Calculations on a 5-layer stack of MoS2 in AbA CaC BcB CbC BaB stacking (site letters run upward through the stack, cations lowercase and anions uppercase) with r2SCAN+rVV10 yield a distance between neighboring atomic planes at the interface of layers 1 and 2 from the bottom of 3.100 Å, a distance between neighboring atomic planes at the interface of layers 2 and 3 from the bottom of 3.092 Å, a distance between neighboring atomic planes at the interface of layers 3 and 4 from the bottom of 3.113 Å and a distance between neighboring atomic planes at the interface of layers 4 and 5 from the bottom of 3.101 Å. With rev-vdW-DF2, we obtain for a 5-layer stack of BN in Ab Bc Cb Bc Ab stacking (site letters run upward through the stack, cations lowercase and anions uppercase) (remark: not checked against measurements) a distance between neighboring atomic planes at the interface of layers 1 and 2 from the bottom of 3.273 Å, a distance between neighboring atomic planes at the interface of layers 2 and 3 from the bottom of 3.275 Å, a distance between neighboring atomic planes at the interface of layers 3 and 4 from the bottom of 3.275 Å and a distance between neighboring atomic planes at the interface of layers 4 and 5 from the bottom of 3.273 Å.